- the reaction SiH3N(CH3)2* → N(CH3)2* + SiH3* on Si-terminated CoSi2(111) precovered with 3.6 N(CH3)2 per nm², 1.12 nm² cell: r2SCAN+rVV10//rev-vdW-DF2 (remark: the same calculation in rev-vdW-DF2 missed its lab check on clean surfaces' barriers; the barrier may be too high, as the path starts above the reactants' lowest state; the layer rearranges into a higher form than its reference, and a lower one may exist; the path may rise further; a lower path may have been missed; only an estimate, as no saddle converged) reaction barrier measured from the adsorbed reactant 1.83 eV, transition-state energy referenced to the vapor-phase reactant 1.33 eV
- (2×1) Si0.5Ge0.5(100) with one fluorine atom chemisorbed on each atom of the surface dimers, etch step (*GeF)(*Si)2SiF + HF(g) → (*Si)2SiF2 + *GeHF (HF breaking the Si-Ge dimer bond), initial d(Si–F) = 1.60 Å, d(Si–Si) = 2.35 and 2.36 Å, d(Si–Ge) = 2.47 Å at the reacting Si, 2.47 Å bond cleaved, 1.22 nm² supercell: r2SCAN+rVV10 (remark: not checked against measurements; one random arrangement of the alloy) binding energy of the reactant to the surface (negative if bound) -0.59 eV
- β-phase Si3N4 (0001) surface with areal densities of 6.0 NH2/nm² and 6.0 NH/nm², band of the antisymmetric N-H stretch of weakly hydrogen-bonded NH2 bonded to Si (5 modes per cell) at the reacting site before the step N-MoF5* + N2H4 → N-MoF4(NHNH2)* + HF (earlier: MoF6 binds at N-H and loses F as HF; one surface proton had also moved), cell area 1.5 nm²: DFT-PBEsol (remark: not checked against measurements) infrared intensity per cell for polarization perpendicular to the surface 34 km/mol
- In-Ga-Zn oxide (amorphous, 2:3:1 metal atomic ratio), O atom (bonded to 2 In and 1 Ga; to 2 In and 2 Ga without the defect; 2.44 Å from the defect) at an O vacancy holding two H (charge 0; as two H on metals; the missing O was bonded to 2 In and 2 Ga; nearest metals Ga at 2.2 Å, In at 2.3 Å, In at 2.4 Å, Ga at 2.5 Å and In at 3.4 Å): HSE06 on r2SCAN geometries (remark: such values missed their lab check; a learned potential made the glass; the sign means little, as η is near 1) ¹⁷O quadrupolar coupling constant C_Q -3.72 MHz
- ordered Mg0.5Zn0.5O (Pmc21, no. 26), Sn-for-Mg substitution, chemically ordered alloy: DD-RSH-CAM (remark: a further charge may be stable) upper limit of the stable charge-state range 2 e, q_min (lowest stable charge state) 0.00 e
- V_N–O complex near the SiO2/polar GaN interface, 5.9 Å from the SiO2/N-face GaN(000-1) interface (interface 2), on the GaN side: DFT-HSE06 (remark: one site in one model) total spin magnetization in charge state +1 0.00 μB, shortest bond length of the O atom, to Ga, charge state +1 2.017 angstrom, Q(O) from IAO analysis, charge state +1 -0.70 e
- gaseous GeCl3(OtBu), name: (tert-butoxy)trichlorogermane: binary-encounter-Bethe (BEB) theory on G0W0 levels//ωB97X-D3(BJ) (remark: not checked against measurements) σ_ion (total, electron impact, 12 eV) 0.143 Å², σ_ion (total, electron impact, 15 eV) 2.61 Å², σ_ion (total, electron impact, 20 eV) 8.60 Å², σ_ion (total, electron impact, 30 eV) 17.2 Å², σ_ion (total, electron impact, 50 eV) 24.2 Å², σ_ion (total, electron impact, 70 eV) 25.6 Å²
- a-In-Zn-O (cation ratio In:Zn = 1:3), Zn atom (bonded to 4 O; 3.85 Å from the defect) at an O vacancy (charge 0; the missing O was bonded to 2 In and 1 Zn; nearest metals In at 2.0 Å, In at 2.1 Å, Zn at 2.6 Å, Zn at 2.8 Å and Zn at 3.4 Å): DFT-r2SCAN (remark: such values missed their lab check; a learned potential made the glass; it may ionize in a larger cell) ⁶⁷Zn quadrupole coupling constant (C_Q) -16.4 MHz, η_Q 0.45
- gallium monoarsenide, pair made of a Si-for-As substitution and a Si-for-As substitution, charge -1, spin 1/2, about C2v symmetry, nucleus: As with 4 Ga at 2.44 to 2.48 Å, 4.01 Å from the atom with the most spin, mean of 4 alike: DFT-HSE06 (remark: probably depends on the cell's size; the isotropic part lacks core polarization; in a test radical the isotropic part was over 25% off the all-electron value) ⁷⁵As isotropic hyperfine coupling constant a_iso 3.50 MHz, axial hyperfine interaction parameter b for ⁷⁵As (where A∥ = a + 2b) 6.43 MHz
- a free-standing (-111) film of 6 cation layers cut from monoclinic (P21/c) HfO2, bare, doped with 2 Lu for Hf and 1 O vacancy per 44 Å² cell, dopants in the middle layers: r2SCAN+rVV10 (remark: not checked against measurements) dopant-induced mean bond-vector change of cation layer 1 (counted from each surface and averaged over both faces) 0.05 angstrom, dopant-induced mean bond-vector change of cation layer 2 (counted from each surface and averaged over both faces) 0.07 angstrom, dopant-induced mean bond-vector change of cation layer 3 (counted from each surface and averaged over both faces) 0.28 angstrom
- (101) face of alpha-cristobalite SiO2 carrying 4.9 hydroxyls per square nanometre as single silanols, V atom (in C6H13O3V; bonded to 3 O, and to 2 O of the surface) of the adsorbed product of the step O-VO(OiPr)2* + H → O-VO(OiPr)(OCMe2)* + H2 (earlier: VO(OiPr)3 binds at O-H and loses OiPr as iPrOH), surface coverage 0.61 nm⁻²: HSE06 ΔSCF on r2SCAN+rVV10 geometries (remark: its lab check passed, but had no case like this; its calibration, in a metal, may not carry over; the product may have lower forms; about the mean of a spin-split line; less sure for a transition metal in a compound) V 2p3/2 BE (vs. E_vac of the adsorbate-free surface, one-point calibration to experiment) 521.22 eV
- the reaction Ru(CH3)Cp(CO)2* → RuCp(CO)2* + CH3* on Ru(0001) precovered with 1.9 (Cp) per nm², 1.59 nm² cell: rev-vdW-DF2 (remark: this method missed its lab check on clean surfaces' barriers; the clean surface's value is doubtful) E_TS(covered) − E_TS(clean), both relative to the gas phase 0.17 eV